Simulation summary

DFT (PBE) gives ordered Ba0.75Sr0.25 (#225) (remark: doubtful: it includes the strain energy of another functional's geometry) an E_f of 0.0 eV/atom.